With PBEsol, we obtain for V2Mo(110) in I4/mmm, tetragonal (film 8.5 angstroms in thickness) a γ_surf of 2.80 J m⁻².
With HSEsol, we obtain for Y3Cu4Zn2(110) in C2/m, monoclinic (film 11.6 angstroms in thickness) a workfunction of 3.55 eV.
With OFR2, we obtain for Ta7Mo in P2/m a near-Fermi-level density of states (DOS, window half-width ≈ 0.4 eV) of 1.214 states/eV per atom.
With N12-SX, we obtain for FrPbCO3F in P-6m2, hexagonal a calculated band-gap energy of 4.84 eV.
With r²SCAN+SOC, we obtain for the (11-20) surface of Ba2Zn2SiSn in P-6m2 (9.0 Å film) an IP of 3.19 eV.
With PBEsol, we obtain for Ti5Pd in Cmmm a near-Fermi-level density of states (DOS, window half-width ≈ 0.2 eV) of 1.355 states/eV per atom.
With r²SCAN, we obtain for a neutral Si vacancy in Ti2SiGe3 in C222 (36-atom cell) a near-Fermi-level density of states (DOS, window half-width ≈ 0.4 eV) of 0.445 states/eV per atom.
With PBEsol, we obtain for a Hf-on-Y substitution in NaYPO4F in C2/m, monoclinic (1 out of 4) a total magnetization of the cell of 0.926 μB.
Calculations on a (10-10) slab of Sc3Pt2Ga3 (about 12 Å thick, orientation given in the ordered crystal's axes, with palladium in place of the outermost platinum) with HISS yield a workfunction of 3.45 eV.
Calculations on a Sb-on-Sn substitution in SnPtO4 in P2/m, monoclinic (1 out of 4) with HSE06 yield a calculated largest eigenvalue gap in the neighborhood of the Fermi level of 0.798 eV and a calculated HOMO-LUMO gap of 0.000 eV.
Calculations on PtCu2(10-10) in P-3m1, trigonal (film 9.2 angstroms in thickness) with r²SCAN yield a near-Fermi-level density of states (DOS, window half-width ≈ 0.2 eV) of 0.495 states/eV per atom.
With PBEsol+DMFT, we obtain for Cd substituting for Mn in MnCo2Ge in Fm-3m (12.5% Cd) a largest paramagnetic-state d-shell local moment at long times of 3.424 μB and a maximum instantaneous local moment of a d shell of 3.603 μB.
Calculations on VSe2 in P63/mmc with rVV10 yield a near-Fermi-level density of states (DOS, window half-width ≈ 0.4 eV) of 0.568 states/eV per atom, a spin polarization P close to the Fermi level of -3.64 % and a maximum local spin moment of 0.909 μB.
Calculations on a neutral Al vacancy defect in BaMnAl3 in Pm-3m, cubic (supercell size: 40 atoms) with LDA yield a near-Fermi-level density of states (DOS, window half-width ≈ 0.4 eV) of 0.529 states/eV per atom and a spin polarization P close to the Fermi level of -7.37 %.
With PBEsol+SOC, we obtain for inverse Heusler Mn2CoSb a near-Fermi-level density of states (DOS, window half-width ≈ 0.2 eV) of 0.790 states/eV per atom, a maximum local spin moment of 2.929 μB and a max. abs. orbital moment on a single atom of 0.036 μB.
Calculations on an ultrathin sheet of In2SiS3 in P-1, triclinic (2L) with HSE06 yield a calculated lowest direct bandgap of 2.583 eV and a reciprocal of the direction-averaged inverse hole effective mass of 1.035 m_e.
With MACE-MPA-0 (machine-learned potential), we obtain for a Sn-on-vanadium substitution in VW2B2 in P4/mbm, tetragonal (1 out of 6) a substitution energy E_sub of 3.65 eV.
Calculations on a vanadium-on-Nb substitution in Ti3NbN in R-3m, rhombohedral (1 out of 7) with r²SCAN yield a cell parameter a of 5.880 Å, a unit-cell parameter c of 7.200 Å, an average distance from the dopant site to its 12 nearest neighbors of 2.905 Å and a volumetric strain based on volume per atom of -0.700 %.
With r²SCAN+D3(BJ), we obtain for an ultrathin sheet of WMoS3Se in Cm, monoclinic (3L) (remark: doubtful) an IP of 5.82 eV.
With rMS-RPBEl, we obtain for a neutral O interstitial in Sr2Sc2O5 in C2/m (36-atom cell, from the pure elements) (remark: doubtful: it includes the strain energy of another functional's geometry) a ΔEf of 0.00 eV.
Calculations on Lu2Pt(010) in Pnma, orthorhombic (film 6.9 angstroms in thickness) with HSE06 yield a calculated band-gap energy of 0.00 eV.
Calculations on neutral Ir on the Ru site in TiRuIrSn in I-4m2, tetragonal (pure-element reservoirs, 32-atom supercell) with r²SCAN+SOC yield a ΔEf of -0.08 eV.
Calculations on Ga substituting for Al (next to 8 Al, 2 Sc and 2 Ti) in ScTiAl6 in P4/mmm (1 in 24) with HSE06 yield a substitution energy E_sub of -0.01 eV.
Calculations on the (11-20) surface of CaRu2O6 in P-31m (10.4 Å film) with PBEsol yield an IP of 5.27 eV.